First-principles data

* MgPtGa (space group No. 189): PBEsol ΔE_f -0.71 eV atom⁻¹
* Sc5PdSi4 (space group No. 123): PBEsol (remark: doubtful: the cell's symmetry or starting geometry may have kept it from a lower structure) lowest optical-branch frequency at the BZ center (negative for an imaginary mode) 43.17 cm⁻¹
* NiCo6Ag (space group No. 123): r2SCAN V/N 11.7 Å3/atom
* V6CuTeSe (space group No. 174), using the Ti6CuTeSe cell parameters: HISS+SOC calculated E_g 0.00 eV